Calculations on one Br atom captured by the N monovacancy in TaN (P-6m2) (bromine with 6 Ta and 8 N in its coordination shell) with r²SCAN yield a Br Bader charge of -0.86 e and a V_Bader(Br) of 14.7 Å³. Calculations on a Br atom (no bond to the surface; accepting 2 H bonds from N) of reacted HBr (split into Br (with no bond to the surface) and H (on N)) on NH2-functionalized α-cristobalite SiO2(101) (4.9 groups/nm²) (0.61 nm⁻² coverage) with r2SCAN on r2SCAN+rVV10 geometries (remark: one of several forms of this termination; the surface is metastable, as it has a lower form; other products may be lower) yield a ground-state partial charge on Br from Bader analysis of -0.77 e, a Bader charge on Br in the core-hole state, including the charge of the hole of 0.06 e and an increase in the adsorbate's Bader electron population with the core hole (an overestimate of the charge transfer) of 0.17. Calculations on a Br atom (bonded to Si of the surface) of reacted TiBr4 (split into Br3Ti (on Ni and Si) and Br (on Si)) on bare NiSi(010), in the setting Pnma, whose b is the shortest axis (coverage 0.89 per nm²) with r2SCAN on r2SCAN+rVV10 geometries (remark: the thin slab distorts; the surface is metastable, as it has a lower form; other products may be lower) yield a ground-state partial charge on Br from Bader analysis of -0.67 e, a Bader charge on Br in the core-hole state, including the charge of the hole of -0.04 e and an increase in the adsorbate's Bader electron population with the core hole (an overestimate of the charge transfer) of 0.47. Calculations on Br migration by the interstitial mechanism in Co (Fm-3m) (ferromagnetic, on the way Br takes a site of Co and pushes that atom out, at the highest saddle for diffusion in three dimensions, Br next to 12 Co, host Co displaced off the lattice sites) with RPBE yield a Br Bader charge of -0.47 e, a V_Bader(Br) of 16.0 Å³, a Br site moment, m(Br) of 0.11 Bohr magnetons and a Δμ_tot relative to the defect-free crystal of -1.7 Bohr magnetons.